1. diamond cubic Si (No. 227), Ge–Si complex (Ge_Si–Siᵢ), charge -1, spin 1/2, about Cs symmetry, nucleus: Ge with 4 Si at 2.34 to 2.53 Å, part of the defect and with the most spin: HSE06 (remark: probably depends on the cell's size; sensitive to the k-mesh; the isotropic part lacks core polarization) isotropic component of the germanium-73 hyperfine tensor 0.46 MHz, ⁷³Ge dipolar hyperfine constant T (A∥ = a_iso + 2T) -7.25 MHz
2. zinc-blende Si₀.₅Ge₀.₅, B–vacancy complex (BGe–VSi), an ordered alloy, charge 0, spin 1/2, about Cs symmetry, nucleus: Ge with 4 Si at 2.40 to 2.41 Å, 3.95 Å from the atom with the most spin, mean of 2 alike: HSE06 (remark: the isotropic part lacks core polarization) isotropic component of the germanium-73 hyperfine tensor -11.5 MHz, ⁷³Ge dipolar hyperfine constant T (A∥ = a_iso + 2T) -2.12 MHz
3. α-quartz SiO₂ (No. 154), Ge–N complex (GeSi–NO), charge +1, spin 1, about C1 symmetry, nucleus: Ge with 3 O at 1.70 to 1.71 Å and 1 N at 1.90 Å, part of the defect, 1.9 Å from the atom with the most spin: r2SCAN on HSE06 geometries (remark: the isotropic part lacks core polarization) isotropic component of the germanium-73 hyperfine tensor 10.6 MHz, ⁷³Ge dipolar hyperfine constant T (A∥ = a_iso + 2T) 0.51 MHz
4. diamond-cubic Ge, native Ge interstitial (Geᵢ), at the measured lattice, charge +1, spin 1/2, about Cs symmetry, nucleus: Ge with 4 Ge at 2.44 to 2.45 Å, 5.68 Å from the atom with the most spin, mean of 2 alike: HSE06 (remark: this charge is never the stable one; the isotropic part lacks core polarization) isotropic component of the germanium-73 hyperfine tensor -11.2 MHz, ⁷³Ge dipolar hyperfine constant T (A∥ = a_iso + 2T) -1.31 MHz
5. wurtzite GaN, Ge–vacancy complex (GeGa–VGa), charge 0, spin 1, about C1 symmetry, nucleus: Ge with 4 N at 1.79 to 1.91 Å, part of the defect, 5.12 Å from the atom with the most spin: HSE06 (remark: the isotropic part lacks core polarization) isotropic component of the germanium-73 hyperfine tensor 0.19 MHz, ⁷³Ge dipolar hyperfine constant T (A∥ = a_iso + 2T) -0.02 MHz
6. rutile GeO2 (P42/mnm), Al on Ge's site, charge 0, spin 1/2, about Cs symmetry, nucleus: Ge with 6 O at 1.83 to 1.98 Å, 1.98 Å from the atom with the most spin: PBEsol on HSE06 geometries (remark: the isotropic part lacks core polarization) isotropic component of the germanium-73 hyperfine tensor 6.00 MHz, ⁷³Ge dipolar hyperfine constant T (A∥ = a_iso + 2T) 0.13 MHz
7. 4H-SiC (No. 186), Ge–vacancy complex (GeSi–VC), 4H polytype, charge -1, spin 1/2, on the hexagonal site of C and the hexagonal site of Si, about C1 symmetry, nucleus: Ge with 3 C at 1.99 to 2.02 Å, part of the defect, 2.97 Å from the atom with the most spin: HSE06 (remark: the isotropic part lacks core polarization) isotropic component of the germanium-73 hyperfine tensor -67.1 MHz, ⁷³Ge dipolar hyperfine constant T (A∥ = a_iso + 2T) -4.14 MHz
8. β-Si₃N₄, C–Ge complex (CN–GeSi), charge 0, spin 1/2, on the N site with 3 Si at a mean 1.73 Å, about Cs symmetry, nucleus: Ge with 3 N at 1.82 Å and 1 C at 1.86 Å, part of the defect, 1.86 Å from the atom with the most spin: r2SCAN on HSE06 geometries (remark: the isotropic part lacks core polarization) isotropic component of the germanium-73 hyperfine tensor 21.0 MHz, ⁷³Ge dipolar hyperfine constant T (A∥ = a_iso + 2T) -0.75 MHz